At the DFT-PBEsol level, trigonal PdNi6Ag3Sn2 in P-3m1, trigonal shows a ΔEf of -0.01 eV/atom. According to r²SCAN+D3(BJ), HfS2O6 in P-3m1 has a ΔEf of -2.16 eV/atom. According to DFT-r2SCAN, TiTaCo2Al4 in Pmm2 has a ΔEf of -0.31 eV/atom. At the AM05 level, Ti8SiC3 in R-3m (remark: doubtful: it includes the strain energy of another functional's geometry) shows a ΔEf of -0.45 eV/atom. According to PET-OMat-S (machine-learned potential), trigonal AgCu4In3 in P3m1, trigonal has a ΔEf of 0.20 eV/atom. According to DFT-r2SCAN, Nb2AgCo3 in R-3m has a ΔEf of 0.33 eV/atom. According to SCAN+rVV10, rhombohedral In3VO7 in R3m, rhombohedral (remark: doubtful: it includes the strain energy of another functional's geometry) has a ΔEf of -2.07 eV/atom. According to MACE-MPA-0 (machine-learned potential), Sc2O in I41/amd has a ΔEf of -2.06 eV/atom. Experiment gives SnO2 (rutile, P42/mnm) a formation enthalpy of -138.8 kcal/mol. According to RPA@r²SCAN, fluorite-type SnO2 in Fm-3m, cubic has a ΔEf of -1.65 eV/atom. According to LAK, tetragonal YCoFeGe2 in I-4m2, tetragonal (remark: doubtful: it includes the strain energy of another functional's geometry) has a ΔEf of -0.23 eV/atom. At the r²SCAN+rVV10 level, Hf2PtSi2 in C2/m (remark: doubtful: it includes the strain energy of another functional's geometry) shows a ΔEf of -1.01 eV/atom. At the DFT-HSE06 level, tetragonal MnRu5Si4 in P4/mmm, tetragonal (remark: not the ground state) shows a ΔEf of -0.74 eV/atom.